Stillinger-Weber (force field) predicts that Cd2HgZnSe4 (P3m1) has a Hill shear modulus of 26.70 GPa, a Young's modulus E in the Hill approximation of 69.18 GPa, a C11 of 99.53 GPa, a C12 of 40.57 GPa, a C13 of 34.36 GPa and a C33 of 91.36 GPa.